Computed values

We ran MACE-MPA-0 (machine-learned potential) on La3LuO6 in P3m1 and found that its volume is 15.6 Å^3/atom.